Calculated properties

| compound | system | functional | remark | segregation energy from the fifth atomic layer to the top atomic layer (a covered site) (negative if favourable) [eV] | segregation energy from the fifth atomic layer to the top atomic layer (a site that bears an adatom) (negative if favourable) [eV] | segregation energy from the fifth atomic layer to the third atomic layer (negative if favourable) [eV] |
|---|---|---|---|---|---|---|
| GaN(0001)-2×2, N adatom structure, H-covered | neutral In atom on Ga's site, A = 1.05 nm² per surface cell | r2SCAN+rVV10 | this method missed its lab check | -0.22 | -0.70 | -0.70 |